formula	symmetry	functional	calculated energy gap [eV]	experiment
A15 niobium-three-tin	-	LAK	0.00	band gap = 0 eV (A15, a metal, no gap)
InSnI3	C2/m	hybrid DFT (HSE06)	2.10	-